Computed values

## Al3In2LiS4Se4 (#81)
PBEsol0 results
remark: doubtful: it includes the strain energy of another functional's geometry
ΔH_mix relative to LiIn5S4Se4 (P-42m) and LiAl5S4Se4 (P-42m): 2.275 meV atom⁻¹